First-principles data

[GGA-PBEsol] monoclinic Al2Cu (001) (P2/m, #10), d_slab = 6.5 Å: surface energy γ = 1.08 J/m²